Calculated properties

r²SCAN predicts that GaRhF6 in P21/c has an energy of formation of -2.32 eV/atom.

r2SCAN+rVV10 predicts that Ag3Ga2P3 in P2 has an energy of formation of -0.20 eV/atom.

r²SCAN gives cubic NaBaGeTaO6 in F-43m, no. 216 an energy of formation of -2.62 eV/atom.

r2SCAN+rVV10 predicts that monoclinic Cd3TeO5 in P21, no. 4 has an energy of formation of -1.26 eV/atom.

r²SCAN predicts that rhombohedral Mo2SrO5 in R3m, no. 160 has an energy of formation of -2.45 eV/atom.

r²SCAN predicts that orthorhombic Ni4ScSi3 in Cmc21, no. 36 has an energy of formation of -0.65 eV/atom.

r²SCAN predicts that cubic Fe3Mn2Ge in P4332, no. 212 has an energy of formation of -0.02 eV/atom.

HSE06+D3 predicts that VMoF8 in P21 has an energy of formation of -2.81 eV/atom.

GGA-PBEsol predicts that hexagonal Fe3VZr2 in P63/mmc, no. 194 has an energy of formation of -0.27 eV/atom.

r²SCAN gives trigonal Tc2Nb4O17 in P321, no. 150 an energy of formation of -2.32 eV/atom.

r²SCAN gives SrRh2Ge4 in P63/mmc an energy of formation of -0.51 eV/atom.

r2SCAN+rVV10 predicts that CoHfS3 in P-3m1 has an energy of formation of -1.23 eV/atom.

r²SCAN predicts that tetragonal ordered Sc0.5In0.5N in I41/amd, no. 141 has an energy of formation of -1.00 eV/atom.

r2SCAN+rVV10 predicts that orthorhombic CdCo2NbP3 in Amm2, no. 38 has an energy of formation of -0.57 eV/atom.

r2SCAN+rVV10 gives triclinic BiAg2GeO5 in P-1, no. 2 an energy of formation of -1.00 eV/atom.

r2SCAN+rVV10 gives VSnAs2 in C2/m an energy of formation of -0.30 eV/atom.

r2SCAN+rVV10 predicts that triclinic RhZnLa2Se6 in P1, no. 1 has an energy of formation of -1.45 eV/atom.

r²SCAN gives CuCr2S4 in Fd-3m an energy of formation of -0.89 eV/atom.

r2SCAN+rVV10 gives monoclinic Bi2O4Se2 in P21, no. 4 an energy of formation of -0.98 eV/atom.

r²SCAN gives tetragonal GaIrAg2 in P4mm, no. 99 an energy of formation of -0.20 eV/atom.

r²SCAN predicts that MgMoCo in P4mm has an energy of formation of 0.08 eV/atom.

r²SCAN predicts that Cu2Ga5O2N in Pmm2 has an energy of formation of -0.58 eV/atom.

HSE gives hexagonal Tc3Li6N6HF2 in P63/mmc, no. 194 an energy of formation of -1.04 eV/atom.

r²SCAN predicts that orthorhombic SnNi9 in Cmmm, no. 65 has an energy of formation of -0.02 eV/atom.

r²SCAN predicts that CaCdSe2 in P63/mmc has an energy of formation of -1.36 eV/atom.

r2SCAN+U predicts that Ni2WO5 in Cc has an energy of formation of -1.67 eV/atom.

r²SCAN gives orthorhombic In8Cd4Pt5 in Amm2, no. 38 an energy of formation of -0.46 eV/atom.

r2SCAN+rVV10 predicts that monoclinic Sn3SiO5 in C2, no. 5 has an energy of formation of -1.95 eV/atom.

r²SCAN gives monoclinic Pt4Zr3Th in Cm, no. 8 an energy of formation of -1.19 eV/atom.

optB86b-vdW predicts that trigonal AlInZn2S5 in P3m1, no. 156 has an energy of formation of -0.82 eV/atom.

r2SCAN+rVV10 gives orthorhombic Ga2ZnAs2 in Pmm2, no. 25 an energy of formation of -0.26 eV/atom.

r²SCAN predicts that tetragonal Be2FeMo2 in P4/mbm, no. 127 has an energy of formation of -0.10 eV/atom.